DFT results

1. IrSbS (space group Pca2_1), start: r²SCAN, carriers: electrons: G0W0@r2SCAN smallest principal electron effective mass (G₀W₀) 0.58 m_e, largest principal electron effective mass (G₀W₀) 0.67 m_e, assured G0W0 electron DOS effective mass 0.58 m_e, G0W0 Fermi surface complexity factor for electrons 0.9, assured G₀W₀ conduction-band complexity factor 0.9